DFT results

Experiment gives Rh (Fm-3m) a cohesive energy of 5.76 eV per atom (heat of sublimation). At the DFT-PBEsol level, Rh in Fm-3m shows a cohesive energy per atom of 6.68 eV atom⁻¹. At the DFT-r2SCAN level, platinum in an interstitial position (Pt_{i}) in anatase TiO2 (remark: the spin is unsure; a lower state may be missing) shows a number of unpaired spins in charge state +5 of 1, a number of unpaired spins in charge state +4 of 0.0, a number of unpaired spins in charge state +2 of 0.0 and a local magnetic moment on the Pt atom in charge state +5, within its PAW sphere of 0.30 μ_B. At the HSE06 on r2SCAN+rVV10 geometries level, antipolar orthorhombic (Pbca) ZrO2 with Al on 12.5% of the cation sites, Si on 6.25% of the cation sites and compensating vacancies on 3.12% of the O sites (stress-free, one quasi-random Zr26Al4Si2O62 cell) (remark: not checked against measurements; the polar phase is strongly distorted) shows an energy above the polar orthorhombic phase (Pca2_1) of -26.6 meV per formula unit. According to DFT-r2SCAN, an O atom (bonded to 1 In, 1 Ga and 1 Zn; 3.26 Å from the defect) at interstitial H (charge -1; as a hydroxyl; nearest metals Ga at 2.4 Å, Zn at 2.6 Å, In at 2.7 Å, In at 2.7 Å and Zn at 3.0 Å) in amorphous InGaZnO_x (In/Ga/Zn molar ratio 1/3/6) (remark: not checked against measurements; a learned potential made the glass; metals trap two of the electrons, and in HSE06 such forms are almost never as stable as charge +1; without the cell's charged background, about 0.2 eV higher per unit of positive charge; with the core hole its sign may differ) has an initial-state O 1s core-level shift (CLS) from the mean O binding energy in the defect-free film of -0.62 eV and a ΔEB(O 1s, initial state) with respect to the same site in the defect-free cell of -0.37 eV. According to rev-vdW-DF2, Sr adatom on free-standing 1L 1H-TaS2 with one V_Ta point defect (remark: not checked against measurements; a trap on the path costs more to leave; the highest hop lies on one face, not in the crossing) has an energy barrier for passing through the monolayer from the landing site of 0.88 eV. At the rev-vdW-DF2 level, the C_Ni defect 3.8 Å beneath the Si-terminated (111) surface of NiSi2 (C moves off-site on relaxation) (remark: a whole plane shifted sideways, so it may depend on the slab's size) shows a height of the carbon atom over the uppermost atoms of the pristine surface of -3.50 angstrom, an off-centre displacement of the carbon atom of 1.27 angstrom, a distance between C and the closest Si atom of 1.84 angstrom, a Bader net atomic charge Q(C) of -2.41 e and a max. host atom displacement of 0.74 angstrom. According to harmonic transition-state theory on RPBE//rev-vdW-DF2, the reaction AlH2(CH3)* → AlH2* + CH3* on Al/Sc-terminated Al3Sc(111) has a log10 of the rate constant of the forward reaction in s⁻¹ at 200 °C of 1.9, a log10 of the rate constant of the forward reaction in s⁻¹ at 300 °C of 3.7, a log10 of the rate constant of the forward reaction in s⁻¹ at 400 °C of 4.9, a log10(k_rev/s⁻¹) at 300 °C, per site at unit coverages of 7.7 and a log10 of the fraction of gas-phase collisions with the surface that lead to reaction at 300 °C of -1.2. According to r2SCAN-D4//ωB97X-D3(BJ), the gas-phase ion-pair formation e⁻ + GaCl(NMe3) → GaCl⁻ + NMe3⁺ + e⁻ (remark: not checked against measurements) has a 0 K thermochemical limit for the reaction of 7.75 eV. At the r2SCAN ΔSCF on r2SCAN+rVV10 geometries level, a surface Ga atom (bonded to 5 O; 4.4 Å below the adsorbate-free surface's top heavy atom) beside reacted GaCl3 (split into Cl2Ga (on O) and Cl (on Zn)) on a-InGaZnO4 (6.9 OH/nm²) (θ = 0.86 nm⁻²) (remark: its lab check passed, but had no case like this; one small patch, and a learned potential made the glass; the surface is metastable, as it has a lower form; its calibration, in a metal, may not carry over; other products may be lower) shows a Ga 2p3/2 binding energy (referenced to the vacuum level of the adsorbate-free surface, calibrated to one measured line) of 1121.90 eV. According to HSE06-D3(BJ)//r2SCAN+rVV10 with a ωB97M-V cluster correction, the etch step (*Si)SiI3 + HF(g) + H2O(g) → *SiH + H2O(g) + SiI3F(g) (HF breaking the last Si-Si back bond, with H2O as the proton's relay) on Si(111), with one H on each top Si atom (1.15 nm² cell) (remark: r2SCAN+rVV10 missed its lab check on barriers; the saddle covers only part of the step) has a reaction barrier measured from the adsorbed initial state of 2.24 eV, an ETS (relative to separated reactants) of 1.52 eV and a backward barrier from the surface-bound products of 2.82 eV. At the rev-vdW-DF2 level, the elementary step Al(C2H5)3I* + TaI4* → Al(C2H5)2I* + Ta(C2H5)I4* on Al-terminated Al3Ta(110) (remark: this method puts whole depositions too far uphill) shows a reaction energy at infinite separation of the adsorbed species of 0.42 eV. According to HSE06 on r2SCAN+rVV10 geometries, a free-standing HfO2 slab (parent phase: monoclinic P21/c, orientation: (100), cation layers: 6) (1 O replaced by 2 F apiece on each surface per 27 Å² cell) (remark: not checked against measurements) has a surface energy (mean of both faces, relative to the crystal and free HF and H2O at 0 K) of 0.41 J m-2, a total energy referenced to the monoclinic (P21/c) bulk crystal and isolated HF and H2O at T = 0 K of 117.0 meV per cation, a substitution energy per O replaced with 2 F, relative to the clean slab, with HF as reactant and H2O as by-product (negative if exothermic) of -2.391 eV, a magnitude of the vacuum potential step across the slab of 0.00 eV and an IP − IP_bare (each from the bulk valence band edge and averaged over both faces) of 1.25 eV. According to DFT-r2SCAN, S impurity at the coincidence-matched Ir(111)/Ta(110) (bcc) heterointerface (solute coverage 1 atom per 0.77 nm², 6:5 coincidence cell, 19.5° rotation, Ta strained 0.8% and -1.3%) (remark: this method missed its lab check; an idealized interface, with no sites tried inside the Ta; the conductor would break within itself first) has a Rice-Wang strengthening energy per solute atom (positive = strengthening, negative = embrittling), solute remaining on the Ir surface of -3.44 eV and a change in work of separation per unit area (solute on the Ir fracture surface) of -0.72 J m-2. According to r2SCAN+rVV10, wz-Al0.67Sc0.33N with a cation-site La concentration of 8.33% ((0001) monodomain film, in-plane biaxial strain -1%, a single quasi-random Al28Sc16La4N48 configuration) (remark: not checked against measurements) has an e33 of 2.17 C/m², an e31 of -0.64 C/m², an e15 of -0.52 C/m² and an effective thin-film piezoelectric coefficient e31,f of -1.79 C/m². At the r2SCAN+rVV10 level, rutile-phase TiO2 containing 2 Al in place of Ti and 1 vacant O site per 8 formula units (most energetically favorable configuration examined, (110) film with +1% biaxial misfit strain, symmetry Cm) (remark: not checked against measurements) shows a strain energy E_strain relative to the zero-stress cell of 9.9 meV per formula unit and an average in-plane normal stress (positive in tension) of 5.1 GPa. At the DFT-HSE06 level, one added water molecule (whole or as two hydroxyls) in amorphous In-Ga oxide (In:Ga = 3:1) (at a site beside a void where it rests at charge 0 as two hydroxyls, with O bonded to Ga at 2.17 Å, In at 2.21 Å, In at 2.29 Å, and O bonded to In at 2.16 Å, In at 2.19 Å, In at 2.35 Å, Fermi level at the conduction band minimum, against water vapour) (remark: a learned potential made the glass; not checked against measurements, and a related check on crystals missed; without dispersion; one site in one model) shows a defect formation energy, q = 0 of -1.44 eV. According to vdW-DF2, CF3 on Ru(0001) precovered with 0.25 ML O in hcp sites, (2×2) cell (adsorbed as the whole molecule, 0.99 per square nanometre) has a min. d(C–Ru), adsorbate C to surface Ru of 2.19 angstrom. At the r2SCAN+rVV10 level, the reaction Si-O + NH3 → Si-NH2 + H-O of one molecule with one Si-O bond in amorphous Si4O5N2 (at one 1.61 Å bond picked as typical, with the attacked Si bonded to 3 O and 1 N, and the leaving O to 2 Si at an angle of 131° to the bond, before the molecule comes) (remark: a learned potential made the glass) shows a QTAIM charge of the attacked Si center of 3.21 e and a net Bader charge on the departing O of -1.63 e. According to rev-vdW-DF2, WF6(s) (orthorhombic molecular crystal, Pnma (No. 62), Z = 4) (remark: this method missed its lab check on differences between like compounds; the volume may be wrong, to judge by measurements) has a zero-point energy change on sublimation of -2.2 kJ/mol. According to PBEsol on HSE06 geometries, the hydrogen-oxygen pair (H_{i}–O_{C}) in 4H-SiC in P63mc (4H polytype, charge 0, spin 1/2, on the quasi-cubic site of C, about C1 symmetry, nucleus: Si with 4 C at 1.86 to 1.89 Å, 2.93 Å from the atom with the most spin) (remark: this charge is never the stable one) has a spin-up minus spin-down electron count in the atom's Voronoi cell of 0.029 electrons. According to a mean-field microkinetic model on RPBE//rev-vdW-DF2 (worse than guessing on published processes), thermal ALD of Mo on Mo(110) in ABC cycles (A = MoHCp(CO)3, B = CH3CH2I, C = H2) (doses: 10 Pa for 2 s then 100 Pa for 10 s then 100 Pa for 10 s, with 5 s purges) (remark: this model missed its lab check; the model has no sink for the precursor's carbon, so any that stays limits growth; self-limited growth, with solid C favoured) has a net Mo deposition per ALD cycle at 400 °C of 0.54 atoms/nm². According to r2SCAN+rVV10, Mo adatom on free-standing 1L 1H-WSe2 with one V_W point defect (at the lowest-energy site) has a height above the mid-plane of the sheet of 0.00 angstrom, a QTAIM charge of Mo of 1.06 e, a Hirshfeld moment on Mo of 0.00 μ_B, a M_tot of 0 μ_B, a nearest-neighbor Mo–Se distance of 2.53 angstrom and a nearest-neighbor Mo–W distance of 3.30 angstrom. At the CCSD(T)//ωB97X-D3(BJ) level, the gas-phase dissociative ionization e⁻ + ReOF3 → ReOF2 + F⁺ + 2 e⁻ (remark: not checked against measurements) shows a 0 K thermochemical limit for the reaction of 21.31 eV. At the optB88-vdW//rev-vdW-DF2 level, the reaction Al(CH3CH(CH2)CH3)Cl* → Al(CH3CH(CH2)CH3)* + Cl* on Al/Ir-terminated IrAl(110) (remark: the same calculation in rev-vdW-DF2 missed its lab check) shows an activation barrier relative to the adsorbed reactant of 0.27 eV.